Compound, Space group, Theory, Remark, Relative energy vs. the Pnma polymorph [meV per atom]
NiSi, #216, GFN1-xTB (tight binding), -, 51.30
rock-salt SnSe, -, rev-vdW-DF2, doubtful, -4.94